{"compound": "diffusion of subsurface C toward the Si-terminated tetragonal WSi2(112) surface", "system": "1.2 C atoms/nm², from its most stable site 2.15 to 4.3 Å deep to that up to 2.15 Å deep", "method": "RPBE on rescaled rev-vdW-DF2 geometries", "remark": "not checked against measurements; a host atom moved far off its site; the saddle leads to a state with a displaced host atom; not the effective barrier, as the route passes a lower minimum that would trap the atom", "energy of the saddle point relative to the starting site (without zero-point energy) [eV]": 0.39}